Computed values

We ran r²SCAN on ordered Hf0.5Ti0.5Pd3 (P4/mmm) (remark: metallic, and in good metals electrons carry most of the heat) and found that its ratio of bulk modulus to shear modulus is 2.10, its longitudinal sound velocity is 5.22 km s⁻¹, its shear-wave speed c_s is 2.82 km s⁻¹, its average sound velocity is 3.14 km s⁻¹, its Debye temp. is 377 K and its minimum lattice thermal conductivity κ_min is 0.98 W/m·K. We ran r²SCAN on FeCo5Ge3 (P6_3/mcm) (remark: metallic, and in good metals electrons carry most of the heat) and found that its ratio of bulk modulus to shear modulus is 3.26, its longitudinal sound velocity is 5.43 km s⁻¹, its shear-wave speed c_s is 2.53 km s⁻¹, its average sound velocity is 2.85 km s⁻¹, its Debye temp. is 375 K and its minimum lattice thermal conductivity κ_min is 1.1 W/m·K. We ran r²SCAN on Y4NiCu3 (Pm) (remark: metallic, and in good metals electrons carry most of the heat) and found that its ratio of bulk modulus to shear modulus is 2.73, its longitudinal sound velocity is 4.33 km s⁻¹, its shear-wave speed c_s is 2.15 km s⁻¹, its average sound velocity is 2.41 km s⁻¹, its Debye temp. is 260 K and its minimum lattice thermal conductivity κ_min is 0.63 W/m·K. When Ni2RhPdSi2 (P4mm) is calculated with r²SCAN (remark: metallic, and in good metals electrons carry most of the heat), the ratio of bulk modulus to shear modulus is 2.80, the longitudinal sound velocity is 6.15 km s⁻¹, the shear-wave speed c_s is 3.03 km s⁻¹, the average sound velocity is 3.40 km s⁻¹, the Debye temp. is 439 K and the minimum lattice thermal conductivity κ_min is 1.3 W/m·K. When CaZnTi2O6 (C2/c) is calculated with r²SCAN, the ratio of bulk modulus to shear modulus is 2.31, the longitudinal sound velocity is 6.20 km s⁻¹, the shear-wave speed c_s is 3.25 km s⁻¹, the average sound velocity is 3.64 km s⁻¹, the Debye temp. is 453 K and the minimum lattice thermal conductivity κ_min is 1.2 W/m·K. When Cu2Mg3(AsO4)3 (C2/c) is calculated with r²SCAN, the ratio of bulk modulus to shear modulus is 2.35, the longitudinal sound velocity is 6.54 km s⁻¹, the shear-wave speed c_s is 3.41 km s⁻¹, the average sound velocity is 3.82 km s⁻¹, the Debye temp. is 498 K and the minimum lattice thermal conductivity κ_min is 1.4 W/m·K. We ran r²SCAN+U on Ba7Ca2Mn3Cr2O20 (C2/m) and found that its ratio of bulk modulus to shear modulus is 2.01, its longitudinal sound velocity is 5.44 km s⁻¹, its shear-wave speed c_s is 2.98 km s⁻¹, its average sound velocity is 3.32 km s⁻¹, its Debye temp. is 402 K and its minimum lattice thermal conductivity κ_min is 1.0 W/m·K. We ran r²SCAN on Y2PdSn (P21/m) (remark: metallic, and in good metals electrons carry most of the heat) and found that its ratio of bulk modulus to shear modulus is 2.13, its longitudinal sound velocity is 4.34 km s⁻¹, its shear-wave speed c_s is 2.33 km s⁻¹, its average sound velocity is 2.61 km s⁻¹, its Debye temp. is 264 K and its minimum lattice thermal conductivity κ_min is 0.58 W/m·K. When P2-NaCoO2 (P6_3/mmc) is calculated with r²SCAN+U, the ratio of bulk modulus to shear modulus is 1.63, the longitudinal sound velocity is 7.55 km s⁻¹, the shear-wave speed c_s is 4.39 km s⁻¹, the average sound velocity is 4.87 km s⁻¹, the Debye temp. is 688 K and the minimum lattice thermal conductivity κ_min is 2.0 W/m·K. We ran r²SCAN on MgPtAl3 (P2_1/m) (remark: metallic, and in good metals electrons carry most of the heat) and found that its ratio of bulk modulus to shear modulus is 3.19, its longitudinal sound velocity is 4.32 km s⁻¹, its shear-wave speed c_s is 2.03 km s⁻¹, its average sound velocity is 2.29 km s⁻¹, its Debye temp. is 261 K and its minimum lattice thermal conductivity κ_min is 0.69 W/m·K. When MnMoF6 (P-1) is calculated with r²SCAN+U, the ratio of bulk modulus to shear modulus is 0.93, the longitudinal sound velocity is 3.29 km s⁻¹, the shear-wave speed c_s is 2.19 km s⁻¹, the average sound velocity is 2.39 km s⁻¹, the Debye temp. is 294 K and the minimum lattice thermal conductivity κ_min is 0.73 W/m·K. We ran r²SCAN on YBi3Ru4O14 (R-3m) and found that its ratio of bulk modulus to shear modulus is 2.14, its longitudinal sound velocity is 6.16 km s⁻¹, its shear-wave speed c_s is 3.31 km s⁻¹, its average sound velocity is 3.69 km s⁻¹, its Debye temp. is 476 K and its minimum lattice thermal conductivity κ_min is 1.3 W/m·K. We ran r²SCAN on Mn3P4 (C2/m) (remark: metallic, and in good metals electrons carry most of the heat) and found that its ratio of bulk modulus to shear modulus is 0.99, its longitudinal sound velocity is 6.58 km s⁻¹, its shear-wave speed c_s is 4.31 km s⁻¹, its average sound velocity is 4.72 km s⁻¹, its Debye temp. is 589 K and its minimum lattice thermal conductivity κ_min is 1.5 W/m·K. We ran r²SCAN on NbMn2 Laves phase (remark: metallic, and in good metals electrons carry most of the heat) and found that its ratio of bulk modulus to shear modulus is 1.12, its longitudinal sound velocity is 5.66 km s⁻¹, its shear-wave speed c_s is 3.61 km s⁻¹, its average sound velocity is 3.97 km s⁻¹, its Debye temp. is 483 K and its minimum lattice thermal conductivity κ_min is 1.2 W/m·K. We ran r²SCAN+U on Ni3Ti(PO4)4 (Pm) and found that its ratio of bulk modulus to shear modulus is 1.18, its longitudinal sound velocity is 6.03 km s⁻¹, its shear-wave speed c_s is 3.81 km s⁻¹, its average sound velocity is 4.19 km s⁻¹, its Debye temp. is 562 K and its minimum lattice thermal conductivity κ_min is 1.5 W/m·K. We ran r²SCAN on TiPt12Sn3 (P4/mmm) (remark: metallic, and in good metals electrons carry most of the heat) and found that its ratio of bulk modulus to shear modulus is 3.21, its longitudinal sound velocity is 4.26 km s⁻¹, its shear-wave speed c_s is 2.00 km s⁻¹, its average sound velocity is 2.25 km s⁻¹, its Debye temp. is 266 K and its minimum lattice thermal conductivity κ_min is 0.72 W/m·K.